When α-rhombohedral B (at 2.5 GPa) is calculated with DFT-PBEsol, the lattice constant a is 4.854 Å, the lattice constant c is 12.45 Å, the density is 2.544 g/cm³, the mean distance to the nearest neighbour is 1.715 Å, the shortest distance from B to its first shell of neighbours is 1.660 Å and the longest distance from B to its first shell of neighbours is 1.975 Å. When B (black) at ambient pressure is measured, the density is 2.34 g/cm³. When B (α-rhombohedral, R-3m) at ambient pressure is measured, a = 4.908, c = 12.567 Å (hexagonal axes).

When AlB2-type VB2 [P6/mmm] (+1.5% uniaxial strain along [11-20]) is calculated with DFT-PBEsol, the lattice constant a is 2.988 Å, the lattice constant c is 2.978 Å, the density is 5.192 g/cm³, the mean distance to the nearest neighbour is 1.906 Å, the shortest distance from V to its first shell of neighbours is 2.271 Å and the longest distance from V to its first shell of neighbours is 2.291 Å. Experimentally, unstrained VB2 (C32, P6/mmm) has a = 3, c = 3.06 Å. Experimentally, unstrained VB2 (P6/mmm) has a density of 5.05 g/cm³.